First-principles data

## amorphous Ga-Zn oxide (Ga:Zn = 5:1), Ga atom (bonded to 4 O; 3.01 Å from the defect) at interstitial H (charge -1; as a hydroxyl; nearest metals Ga at 2.3 Å, Ga at 2.4 Å, Ga at 2.4 Å, Ga at 2.9 Å and Ga at 3.0 Å)
r2SCAN results
remark: not checked against measurements; a learned potential made the glass; metals trap two of the electrons, and in HSE06 such forms are almost never as stable as charge +1; without the cell's charged background, about 0.2 eV higher per unit of positive charge; with the core hole its sign may differ
initial-state Ga 1s binding-energy shift (relative to its element's mean in the defect-free film): -0.16 eV
initial-state Ga 1s binding-energy shift (relative to the same atom without the defect): -0.13 eV

## amorphous InGaZnO4 of low density (4.75 g/cm³), Ga atom (neighbours O at 1.82, 1.84, 1.87 and 1.88 Å; nearest metal Zn at 2.81 Å), defect-free, quenched sample 4
r2SCAN results
remark: not checked against measurements; a learned potential made the glass
initial-state Ga 1s binding-energy shift (relative to its element's mean in the defect-free film): -0.11 eV

## amorphous Ga2O3, Ga atom (bonded to 4 O; 3.50 Å from the defect) at interstitial H (charge -1; as a hydroxyl; nearest metals Ga at 2.4 Å, Ga at 2.4 Å, Ga at 2.8 Å, Ga at 3.2 Å and Ga at 3.4 Å)
r2SCAN results
remark: not checked against measurements; a learned potential made the glass; metals trap two of the electrons, and in HSE06 such forms are almost never as stable as charge +1; includes a lasting rearrangement of the glass; without the cell's charged background, about 0.2 eV higher per unit of positive charge; with the core hole its sign may differ
initial-state Ga 1s binding-energy shift (relative to its element's mean in the defect-free film): -0.18 eV
initial-state Ga 1s binding-energy shift (relative to the same atom without the defect): -0.16 eV

## amorphous indium gallium zinc oxide with an atomic ratio of In:Ga:Zn = 2:2:1, Ga atom (neighbours O at 1.83, 1.86, 1.91, 1.94 and 2.19 Å; nearest metal Ga at 2.86 Å), quenched structure 4, no defects
r2SCAN results
remark: not checked against measurements; a learned potential made the glass
initial-state Ga 1s binding-energy shift (relative to its element's mean in the defect-free film): -0.18 eV

## amorphous In-Ga mixed oxide with a molar In-to-Ga ratio of 1:1, Ga atom (bonded to 5 O; 3.22 Å from the defect) at an O vacancy holding two H (charge 0; as two H on metals; the missing O was bonded to 1 In and 2 Ga; nearest metals Ga at 1.9 Å, Ga at 2.0 Å, In at 2.2 Å, In at 3.2 Å and Ga at 3.2 Å)
r2SCAN results
remark: not checked against measurements; a learned potential made the glass; with the core hole its sign may differ
initial-state Ga 1s binding-energy shift (relative to its element's mean in the defect-free film): 0.13 eV
initial-state Ga 1s binding-energy shift (relative to the same atom without the defect): -0.01 eV

## amorphous In-Ga-Zn oxide (In:Ga:Zn = 1:2:1), Ga atom (bonded to 5 O; to 4 O without the defect; 3.91 Å from the defect) at interstitial H (charge -1; as a hydroxyl; nearest metals In at 2.5 Å, In at 2.6 Å, In at 2.6 Å, Ga at 2.9 Å and In at 3.0 Å)
r2SCAN results
remark: not checked against measurements; a learned potential made the glass; it may ionize in a larger cell; metals trap two of the electrons, and in HSE06 such forms are almost never as stable as charge +1; includes a lasting rearrangement of the glass; without the cell's charged background, about 0.2 eV higher per unit of positive charge; with the core hole its sign may differ
initial-state Ga 1s binding-energy shift (relative to its element's mean in the defect-free film): 0.08 eV
initial-state Ga 1s binding-energy shift (relative to the same atom without the defect): -0.16 eV

## amorphous indium gallium zinc oxide with an atomic ratio of In:Ga:Zn = 1:3:2, Ga atom (neighbours O at 1.84, 1.85 and 1.88 Å; H at 1.54 Å; nearest metal Ga at 3.02 Å; 1.54 Å from the defect) at interstitial H (charge -1; as H on metal; nearest metals Ga at 1.5 Å, Zn at 2.5 Å, In at 2.5 Å, Ga at 3.0 Å and Zn at 3.4 Å)
r2SCAN results
remark: not checked against measurements; a learned potential made the glass; usually not the lowest form at this charge; without the cell's charged background, about 0.2 eV higher per unit of positive charge; with the core hole its sign may differ
initial-state Ga 1s binding-energy shift (relative to its element's mean in the defect-free film): -0.61 eV
initial-state Ga 1s binding-energy shift (relative to the same atom without the defect): -0.61 eV

## amorphous In-Ga-Zn oxide (In:Ga:Zn = 2:1:2), Ga atom (bonded to 5 O; 3.36 Å from the defect) at an O vacancy holding one H (charge +1; as H on metal; the missing O was bonded to 2 In and 2 Zn; nearest metals Zn at 1.8 Å, Zn at 1.9 Å, In at 2.2 Å, In at 2.6 Å and Ga at 3.4 Å)
r2SCAN results
remark: not checked against measurements; a learned potential made the glass; without the cell's charged background, about 0.2 eV higher per unit of positive charge; with the core hole its sign may differ
initial-state Ga 1s binding-energy shift (relative to its element's mean in the defect-free film): -0.04 eV
initial-state Ga 1s binding-energy shift (relative to the same atom without the defect): -0.02 eV

## amorphous Ga-Zn mixed oxide with a molar Ga-to-Zn ratio of 2:1, Ga atom (bonded to 4 O; 3.78 Å from the defect) at an O vacancy holding one H (charge -1; as H on metal; the missing O was bonded to 3 Ga; nearest metals Ga at 1.9 Å, Ga at 1.9 Å, Ga at 2.3 Å, Zn at 3.2 Å and Ga at 3.3 Å)
r2SCAN results
remark: not checked against measurements; a learned potential made the glass; metals trap two of the electrons, and in HSE06 such forms are almost never as stable as charge +1; without the cell's charged background, about 0.2 eV higher per unit of positive charge; with the core hole its sign may differ
initial-state Ga 1s binding-energy shift (relative to its element's mean in the defect-free film): -0.14 eV
initial-state Ga 1s binding-energy shift (relative to the same atom without the defect): 0.06 eV

## amorphous In-Ga-Zn oxide (In:Ga:Zn = 1:1:2), Ga atom (bonded to 4 O; 3.16 Å from the defect) at interstitial H (charge +1; as a hydroxyl; nearest metals Ga at 2.4 Å, Zn at 2.5 Å, Ga at 3.2 Å, In at 3.3 Å and In at 3.6 Å)
r2SCAN results
remark: not checked against measurements; a learned potential made the glass; without the cell's charged background, about 0.2 eV higher per unit of positive charge; with the core hole its sign may differ
initial-state Ga 1s binding-energy shift (relative to its element's mean in the defect-free film): 0.49 eV
initial-state Ga 1s binding-energy shift (relative to the same atom without the defect): 0.00 eV

## amorphous indium gallium zinc oxide with an atomic ratio of In:Ga:Zn = 1:1:4, Ga atom (bonded to 4 O; 3.86 Å from the defect) at an O vacancy holding one H (charge -1; as H on metal; the missing O was bonded to 1 In and 3 Zn; nearest metals Zn at 1.6 Å, Zn at 1.8 Å, In at 2.0 Å, Zn at 2.1 Å and Zn at 3.5 Å)
r2SCAN results
remark: not checked against measurements; a learned potential made the glass; it may ionize in a larger cell; metals trap two of the electrons, and in HSE06 such forms are almost never as stable as charge +1; without the cell's charged background, about 0.2 eV higher per unit of positive charge; with the core hole its sign may differ
initial-state Ga 1s binding-energy shift (relative to its element's mean in the defect-free film): 0.25 eV
initial-state Ga 1s binding-energy shift (relative to the same atom without the defect): 0.18 eV

## amorphous indium gallium zinc oxide with an atomic ratio of In:Ga:Zn = 4:2:3, Ga atom (bonded to 4 O; 3.38 Å from the defect) at interstitial H (charge -1; as a hydroxyl; nearest metals In at 2.6 Å, In at 2.7 Å, In at 3.0 Å, Zn at 3.0 Å and In at 3.2 Å)
r2SCAN results
remark: not checked against measurements; a learned potential made the glass; metals trap two of the electrons, and in HSE06 such forms are almost never as stable as charge +1; without the cell's charged background, about 0.2 eV higher per unit of positive charge; with the core hole its sign may differ
initial-state Ga 1s binding-energy shift (relative to its element's mean in the defect-free film): -0.41 eV
initial-state Ga 1s binding-energy shift (relative to the same atom without the defect): 0.12 eV

## amorphous In-Ga oxide (In:Ga = 3:1), Ga atom (bonded to 5 O; 3.78 Å from the defect) at interstitial H (charge +1; as a hydroxyl; nearest metals In at 2.5 Å, In at 2.7 Å, In at 2.7 Å, In at 2.9 Å and In at 3.0 Å)
r2SCAN results
remark: not checked against measurements; a learned potential made the glass; includes a lasting rearrangement of the glass; without the cell's charged background, about 0.2 eV higher per unit of positive charge; with the core hole its sign may differ
initial-state Ga 1s binding-energy shift (relative to its element's mean in the defect-free film): -0.14 eV
initial-state Ga 1s binding-energy shift (relative to the same atom without the defect): 0.10 eV

## amorphous indium gallium zinc oxide with an atomic ratio of In:Ga:Zn = 5:1:6, Ga atom (neighbours O at 1.83, 1.86 and 1.89 Å; H at 1.61 Å; nearest metal In at 3.02 Å; 1.61 Å from the defect) at an O vacancy holding two H (charge 0; as two H on metals; the missing O was bonded to 1 In, 1 Ga and 1 Zn; nearest metals Zn at 1.9 Å, Ga at 1.9 Å, In at 2.3 Å, Zn at 3.4 Å and Zn at 3.5 Å)
r2SCAN results
remark: not checked against measurements; a learned potential made the glass; with the core hole its sign may differ
initial-state Ga 1s binding-energy shift (relative to its element's mean in the defect-free film): 0.24 eV
initial-state Ga 1s binding-energy shift (relative to the same atom without the defect): 0.37 eV

## amorphous indium gallium zinc oxide with an atomic ratio of In:Ga:Zn = 3:1:2, Ga atom (bonded to 5 O; to 4 O without the defect; 3.86 Å from the defect) at interstitial H (charge -1; as H on metal; nearest metals Zn at 1.7 Å, Zn at 1.7 Å, In at 3.0 Å, In at 3.2 Å and Ga at 3.3 Å)
r2SCAN results
remark: not checked against measurements; a learned potential made the glass; the structure isn't a minimum in HSE06; usually not the lowest form at this charge; includes a lasting rearrangement of the glass; without the cell's charged background, about 0.2 eV higher per unit of positive charge; with the core hole its sign may differ
initial-state Ga 1s binding-energy shift (relative to its element's mean in the defect-free film): 0.23 eV
initial-state Ga 1s binding-energy shift (relative to the same atom without the defect): -0.15 eV

## amorphous indium gallium zinc oxide with an atomic ratio of In:Ga:Zn = 2:3:1, Ga atom (bonded to 4 O; 3.37 Å from the defect) at an O vacancy holding one H (charge -1; as H on metal; the missing O was bonded to 1 In, 2 Ga and 1 Zn; nearest metals Zn at 1.5 Å, Ga at 1.8 Å, Ga at 2.1 Å, Zn at 2.6 Å and In at 3.6 Å)
r2SCAN results
remark: not checked against measurements; a learned potential made the glass; metals trap two of the electrons, and in HSE06 such forms are almost never as stable as charge +1; without the cell's charged background, about 0.2 eV higher per unit of positive charge; with the core hole its sign may differ
initial-state Ga 1s binding-energy shift (relative to its element's mean in the defect-free film): -0.26 eV
initial-state Ga 1s binding-energy shift (relative to the same atom without the defect): 0.04 eV

## amorphous indium gallium zinc oxide with an atomic ratio of In:Ga:Zn = 5:1:3, Ga atom (neighbours O at 1.82, 1.83, 1.83 and 1.89 Å; nearest metal In at 3.00 Å), quenched structure 3, no defects
r2SCAN results
remark: not checked against measurements; a learned potential made the glass
initial-state Ga 1s binding-energy shift (relative to its element's mean in the defect-free film): -0.28 eV

## amorphous indium gallium zinc oxide with an atomic ratio of In:Ga:Zn = 2:1:1, Ga atom (bonded to 4 O; to 5 O without the defect; 2.37 Å from the defect) at an O vacancy (charge 0; the missing O was bonded to 3 In and 1 Ga; nearest metals In at 1.5 Å, In at 1.9 Å, Ga at 2.4 Å, In at 2.8 Å and Zn at 3.2 Å)
r2SCAN results
remark: not checked against measurements; a learned potential made the glass; includes a lasting rearrangement of the glass; with the core hole its sign may differ
initial-state Ga 1s binding-energy shift (relative to its element's mean in the defect-free film): 0.43 eV
initial-state Ga 1s binding-energy shift (relative to the same atom without the defect): 0.23 eV

## amorphous In-Ga oxide (In:Ga = 2:1), Ga atom (bonded to 4 O; 3.48 Å from the defect) at an O vacancy (charge +2; the missing O was bonded to 1 In and 2 Ga; nearest metals Ga at 2.3 Å, Ga at 2.4 Å, In at 2.4 Å, Ga at 3.1 Å and Ga at 3.1 Å)
r2SCAN results
remark: not checked against measurements; a learned potential made the glass; the structure isn't a minimum in HSE06; includes a lasting rearrangement of the glass; without the cell's charged background, about 0.2 eV higher per unit of positive charge; with the core hole its sign may differ
initial-state Ga 1s binding-energy shift (relative to its element's mean in the defect-free film): 0.58 eV
initial-state Ga 1s binding-energy shift (relative to the same atom without the defect): 0.09 eV